Cl1 K4 N1 (space group #187) / vdW-DF (remark: doubtful) / electronic DOS in a window of about ±0.2 eV centered on the Fermi energy 0.155 states/eV per atom
Y2Sc3In2N7 (space group R3m), +1% biaxial strain in the (0001) plane, other dimensions held / DFT-PBEsol / average nearest-neighbor distance 2.310 angstrom / distance from indium to the closest atom in its first coordination shell 2.340 angstrom / maximum first-shell In–neighbour separation r_max 2.358 angstrom
WZrS3Te (space group P-6m2) / PBE+D3(BJ) / mass per unit volume 6.774 g/cc / average nearest-neighbor distance 2.581 angstrom / unit-cell edge length a 3.309 angstrom / unit cell dimension c 25.79 angstrom / average distance from the Zr site to its 6 nearest neighbors 2.719 angstrom
Cd1 O5 Sn2 (space group #63), -3% biaxial strain parallel to (001) / DFT-PBE / energy relative to the unstrained structure 21.03 meV/atom / average in-plane stress (tensile positive) -7.406 GPa
Ga2 In1 N3 (space group #36), ε_[100] = -1.5%, uniaxial / DFT-PBEsol / average volume per atom 12.5 Å³/atom
Sc3InN4 (space group C2/m), -1% biaxial strain in the (001) plane / DFT-PBEsol / maximum first-shell Sc–neighbour separation r_max 2.283 angstrom / strain perpendicular to the (001) plane 0.549 %
Ag1 La1 O6 Ti2 (space group #123), +2.4% biaxial strain parallel to (001) / DFT-PBE / strain perpendicular to the (001) plane -1.892 %
Cd2Zn3S4Se (space group R3m) / r²SCAN+rVV10 / hole effective mass (harmonic mean over directions) 0.363 mₑ
Ba1 Ge1 O9 Si3 (space group #188) / MACE-MPA-0 (machine-learned potential) / average volume per atom 13.4 Å³/atom
GaAl3N4 (space group R-3m) / DFT-PBE / unit-cell edge length a 2.914 angstrom / unit cell dimension c 28.58 angstrom / mass per unit volume 4.900 g/cc / average nearest-neighbor distance 2.051 angstrom / distance from aluminum to the closest atom in its first coordination shell 2.038 angstrom / maximum first-shell Al–neighbour separation r_max 2.051 angstrom
Tm2La5Ni2Cd (space group P4/mbm) / DFT-PBE / average volume per atom 29.2 Å³/atom
Co4 Ge1 Si3 (space group #146), under biaxial strain of -3.6% in the (101̄0) plane, other dimensions fixed / DFT-PBEsol / energy relative to the unstrained structure 54.27 meV/atom / average in-plane stress (tensile positive) -23.80 GPa